Computed values

crystal & symmetry & system & functional & remark & mean outward shift of the defect site's first shell of neighbours [Å] & largest shift of a host atom [Å] \\
\hline
B2 ZrCo & No. 221 & neutral missing cobalt atom, 32-atom cell & r2SCAN meta-GGA & not the ground state & -0.052 & 0.052 \\